Calculated properties

Nb₃TaN₄ (space group P6̄m2), substitutional O impurity at the N site (next to 3 Nb and 3 Ta), 1 in 16
functional: WC
N(E) within ~0.4 eV of EF: 0.174 states/eV per atom

NbTaHfN₃ (space group Cm)
functional: r2SCAN
N(E) within ~0.4 eV of EF: 0.314 states/eV per atom

SnGe₃ (space group P3m1)
functional: r2SCAN
remark: doubtful
N(E) within ~0.4 eV of EF: 0.119 states/eV per atom

B2 cobalt aluminide
functional: LDA
remark: doubtful
N(E) within ~0.4 eV of EF: 0.471 states/eV per atom

B20 manganese monosilicide
functional: PBE
N(E) within ~0.4 eV of EF: 0.740 states/eV per atom
spin polarisation near the Fermi level: -26.53 %
maximum site-projected spin moment: 0.996 μ_B
experiment: ordered moment = 0.4 μB (B20, for Mn, approximate, helical ordered state)

Ti₆CN₅ (space group Cmmm), neutral vacant Ti site (site 4 of 4), 24-atom cell
functional: r2SCAN
N(E) within ~0.4 eV of EF: 0.289 states/eV per atom

Al₄CuRu (space group P4/mmm)
functional: TPSS
N(E) within ~0.4 eV of EF: 0.374 states/eV per atom

BiNi₄As₃P₄ (space group P1)
functional: r2SCAN
N(E) within ~0.4 eV of EF: 0.259 states/eV per atom

Y₂Sr₂CP₂ (space group P6̄m2), neutral vacant C site, 28-atom cell
functional: LDA
N(E) within ~0.4 eV of EF: 0.400 states/eV per atom

ReWO₆ (space group P4/mmm)
functional: r2SCAN
N(E) within ~0.4 eV of EF: 0.165 states/eV per atom

MoWTi₂Si₄ (space group Pmm2), substitutional Ge impurity at the Si site (next to 1 Mo, 6 Si, 4 Ti and 1 W), under +1.5% of biaxial strain in the (001) plane (on the ordered crystal's own axes), 12.5% Ge
functional: PBEsol
N(E) within ~0.4 eV of EF: 0.444 states/eV per atom

SnAlCu₂ (space group P6̄m2), neutral vacant Al site, 32-atom cell
functional: PBEsol
N(E) within ~0.4 eV of EF: 0.379 states/eV per atom